Simulation summary

At the DFT-PBE level, a two-dimensional structure of ZrSnS2Se2 (uniaxial ε = -2% along the shortest lattice translation) (remark: doubtful) shows a ΔE vs. the undeformed cell of 3.557 meV/atom.
According to DFT-PBEsol, hexagonal Ti4InAlC2 (P-6m2) (+1.5% (0001) biaxial strain) has an ε⊥ (normal to the (0001) plane) of -0.670 %.
According to r2SCAN+rVV10, rhombohedral TaGe2Sb (R3m) has a volume per atom of 21 Å^3/atom.
According to DFT-PBE, monoclinic Al4P3As (Cm) has a mean Al-site bond distance (CN = 4) of 2.408 Å.
According to SCAN, LiMnPO4 (Pnma) (remark: not the ground state) has a highest spin moment of any atom of 4.570 μ_B. In experiments on it, the ordered moment is 5.2 μB (olivine, for Mn, neutron diffraction).
According to DFT-PBEsol, rhombohedral RuCo2Ni2Si10 (R-3m) (+2% (0001) biaxial strain) has a lattice parameter a of 3.848 Å, a c-axis lattice parameter of 47.01 Å, a crystallographic density Dx of 5.101 g cm⁻³, a nearest-neighbor distance averaged over all atoms of 2.305 Å, a distance from cobalt to the closest atom in its first coordination shell of 2.236 Å and a longest Co–neighbour distance in the first coordination sphere of 2.360 Å.
At the DFT-PBEsol level, rhombohedral Li2TaNbO6 (R-3) (+2% (0001) biaxial strain) shows a volume per atom of 11 Å^3/atom.
According to DFT-PBEsol, monoclinic In2Au2O3Se3 (C2) has a formation enthalpy of -0.5 eV/atom.